Computed values

At the r2SCAN, for the best-conducting or the mean polarisation level, Zr<sub>2</sub>In<sub>2</sub>Pb<sub>5</sub>C (R-3m, No. 166) shows an energy of the lowest plasmon for the best-conducting or the mean polarisation of 13.09 eV.